Computed values

BEEF-vdW run on monoclinic In2PSb (space group P21/m, no. 11), (010) surface, 5.5 Å film finished: electronic DOS in a window of about ±0.2 eV centered on the Fermi energy = 0.541 states/eV per atom
r²SCAN+SOC run on hexagonal Mg4Ir2GeSi (space group P-6m2, no. 187), (11-20) surface, 6.3 Å film (remark: doubtful) finished: electronic DOS in a window of about ±0.2 eV centered on the Fermi energy = 0.487 states/eV per atom
hybrid DFT (HSE06) run on tetragonal V3Au2 (space group I4/mmm, no. 139), (110) surface, 8.6 Å film finished: electronic DOS in a window of about ±0.2 eV centered on the Fermi energy = 0.587 states/eV per atom
DFT (PBEsol) run on orthorhombic TiTa5W6 (space group Immm, no. 71), (001) surface, 20.3 Å film finished: electronic DOS in a window of about ±0.2 eV centered on the Fermi energy = 0.925 states/eV per atom
hybrid DFT (HSE06) run on Fe8N (space group I4/mmm), (101) surface, 8.3 Å film finished: electronic DOS in a window of about ±0.2 eV centered on the Fermi energy = 0.323 states/eV per atom, spin polarisation in the vicinity of the Fermi level = -44.94 %, maximum local spin moment = 3.180 μB
DFT (LDA) run on orthorhombic Sc2NiAs (space group Amm2, no. 38), (010) surface, 9.1 Å film finished: electronic DOS in a window of about ±0.2 eV centered on the Fermi energy = 1.015 states/eV per atom
rMS-RPBEl run on AlB2-type MgB2 finished: electronic DOS in a window of about ±0.2 eV centered on the Fermi energy = 0.224 states/eV per atom, average vF = 8.461 10⁵ m/s
HISS run on WIr3, (100) film, about 9 Å thick ({0001} on the underlying hexagonal axes), with Co for the outermost Ir finished: electronic DOS in a window of about ±0.2 eV centered on the Fermi energy = 0.350 states/eV per atom, spin polarisation in the vicinity of the Fermi level = -6.56 %, maximum local spin moment = 2.039 μB
DFT (PBEsol) run on orthorhombic HfGa2 (space group Cmmm, no. 65) finished: electronic DOS in a window of about ±0.2 eV centered on the Fermi energy = 0.310 states/eV per atom
r²SCAN+rVV10 run on orthorhombic MoCoNi2Si5 (space group Imm2, no. 44), (010) surface, 5.7 Å film finished: electronic DOS in a window of about ±0.2 eV centered on the Fermi energy = 0.370 states/eV per atom
hybrid DFT (HSE06) run on rhombohedral MgScPd4Sn2 (space group R-3m, no. 166), (11-20) surface, 9.1 Å film finished: electronic DOS in a window of about ±0.2 eV centered on the Fermi energy = 0.388 states/eV per atom
HISS run on HfZrBi (space group I4mm), (110) surface, 10.6 Å film finished: electronic DOS in a window of about ±0.2 eV centered on the Fermi energy = 0.684 states/eV per atom
rVV10 run on rhombohedral ScCl (space group R-3m, no. 166), 2D form, 3 layers finished: electronic DOS in a window of about ±0.2 eV centered on the Fermi energy = 1.845 states/eV per atom
DFT (r2SCAN) run on monoclinic V3WCr (space group C2/m, no. 12), (001) surface, 17.5 Å film finished: electronic DOS in a window of about ±0.2 eV centered on the Fermi energy = 0.959 states/eV per atom
DFT (PBEsol) run on BaAg3Sb2 (space group C2/m), (110) surface, 8.8 Å film finished: electronic DOS in a window of about ±0.2 eV centered on the Fermi energy = 0.234 states/eV per atom
DFT (r2SCAN) run on trigonal PdCo2NiGe2 (space group P3m1, no. 156), (11-20) surface, 6.0 Å film finished: electronic DOS in a window of about ±0.2 eV centered on the Fermi energy = 0.502 states/eV per atom, spin polarisation in the vicinity of the Fermi level = -14.44 %, maximum local spin moment = 1.642 μB
vdW-DF3-opt1 run on orthorhombic YPdGa2 (space group Cmcm, no. 63), (010) surface, 15.0 Å film finished: electronic DOS in a window of about ±0.2 eV centered on the Fermi energy = 0.508 states/eV per atom
DFT (PBEsol) run on orthorhombic Ti3Co (space group Imm2, no. 44), (100) surface, 7.1 Å film finished: electronic DOS in a window of about ±0.2 eV centered on the Fermi energy = 1.424 states/eV per atom
DFT (LDA) run on Ca3Ga4Si2 (space group C2/m) finished: electronic DOS in a window of about ±0.2 eV centered on the Fermi energy = 0.311 states/eV per atom
DFT (LDA) run on trigonal Ni2Zn2Ge (space group P-3m1, no. 164), (10-10) surface, 10.2 Å film finished: electronic DOS in a window of about ±0.2 eV centered on the Fermi energy = 0.438 states/eV per atom
SCAN+rVV10 run on rhombohedral La3P2 (space group R-3m, no. 166) finished: electronic DOS in a window of about ±0.2 eV centered on the Fermi energy = 0.894 states/eV per atom
hybrid DFT (HSE06) run on hexagonal Hf6PdGa2 (space group P-62m, no. 189), (10-10) surface, 13.5 Å film finished: electronic DOS in a window of about ±0.2 eV centered on the Fermi energy = 0.646 states/eV per atom
DFT (PBEsol) run on orthorhombic Pt3Si, (001) surface, 13.8 Å film finished: electronic DOS in a window of about ±0.2 eV centered on the Fermi energy = 0.428 states/eV per atom
DFT (r2SCAN) run on tetragonal LaZn3Si (space group I4mm, no. 107), (100) surface, 4.2 Å film finished: electronic DOS in a window of about ±0.2 eV centered on the Fermi energy = 0.585 states/eV per atom
DFT (r2SCAN) run on CaRuCuSi2, thin film exposing the (100) face, about 8 Å thick finished: electronic DOS in a window of about ±0.2 eV centered on the Fermi energy = 0.576 states/eV per atom
r²SCAN+rVV10 run on hexagonal CuSe2 (space group P63/mmc, no. 194) finished: electronic DOS in a window of about ±0.2 eV centered on the Fermi energy = 0.492 states/eV per atom
DFT (r2SCAN) run on hexagonal TaW2MoN4 (space group P-6m2, no. 187), (11-20) surface, 4.3 Å film finished: electronic DOS in a window of about ±0.2 eV centered on the Fermi energy = 0.490 states/eV per atom
r²SCAN+rVV10 run on rhombohedral Sc2Ag2C (space group R-3m, no. 166), (10-11) surface, 11.2 Å film finished: electronic DOS in a window of about ±0.2 eV centered on the Fermi energy = 0.503 states/eV per atom
hybrid DFT (HSE06) run on CoTi2Ge2 (space group P4/mbm), (100) surface, 6.1 Å film finished: electronic DOS in a window of about ±0.2 eV centered on the Fermi energy = 0.694 states/eV per atom
SG4 run on orthorhombic RhPt2B (space group Pmmn, no. 59), (100) surface, 5.6 Å film (remark: doubtful: the cells may differ in a second way, such as a distortion that only some of them made, so their differences needn't come from the stated change) finished: electronic DOS in a window of about ±0.2 eV centered on the Fermi energy = 0.810 states/eV per atom
DFT (r2SCAN) run on Ir8Cu (space group I4/mmm), (110) surface, 22.9 Å film finished: electronic DOS in a window of about ±0.2 eV centered on the Fermi energy = 1.149 states/eV per atom
hybrid DFT (HSE06) run on YSi2, thin film exposing the (10-11) face, about 8 Å thick, with Sn for the outermost Si finished: electronic DOS in a window of about ±0.2 eV centered on the Fermi energy = 0.369 states/eV per atom